Simulation summary

Mg5RhIn2 in I4/mmm by r2SCAN -> colour CIELAB (L*) 87, colour CIELAB (a*) 2, colour CIELAB (b*) 1, colour CIELAB (C*) 2
MgPdCuGa in F-43m by r2SCAN -> colour CIELAB (L*) 78, colour CIELAB (a*) 38, colour CIELAB (b*) 20, colour CIELAB (C*) 43
Ag2Au3F6 in R-3c by r2SCAN -> colour CIELAB (L*) 46, colour CIELAB (a*) -2, colour CIELAB (b*) -8, colour CIELAB (C*) 8
ordered NiSb0.5As1.5 in Pm by r2SCAN -> colour CIELAB (L*) 82, colour CIELAB (a*) 0.00, colour CIELAB (b*) 0.00, colour CIELAB (C*) 0.00
YMoGe in Pnma by r2SCAN -> colour CIELAB (L*) 76, colour CIELAB (a*) -1, colour CIELAB (b*) 3, colour CIELAB (C*) 3
NiTi6N4 in Cmcm by r2SCAN -> colour CIELAB (L*) 76, colour CIELAB (a*) 4, colour CIELAB (b*) 3, colour CIELAB (C*) 5
YRh2Zn3 in Cmcm by r2SCAN -> colour CIELAB (L*) 79, colour CIELAB (a*) 0.00, colour CIELAB (b*) 9, colour CIELAB (C*) 9
Ti4NiInN2 in P-6m2 by r2SCAN -> colour CIELAB (L*) 78, colour CIELAB (a*) -1, colour CIELAB (b*) 0.00, colour CIELAB (C*) 1
MgGaAl14 in Amm2 by r2SCAN -> colour CIELAB (L*) 98, colour CIELAB (a*) 0.00, colour CIELAB (b*) 0.00, colour CIELAB (C*) 0.00
HoCd in Pm-3m by r2SCAN -> colour CIELAB (L*) 75, colour CIELAB (a*) 2, colour CIELAB (b*) 1, colour CIELAB (C*) 2
Sr4Pt4Si in P42/n by r2SCAN -> colour CIELAB (L*) 75, colour CIELAB (a*) -4, colour CIELAB (b*) 7, colour CIELAB (C*) 8
Ni8Ge2B3 in Pmmn by r2SCAN -> colour CIELAB (L*) 80, colour CIELAB (a*) -1, colour CIELAB (b*) 8, colour CIELAB (C*) 8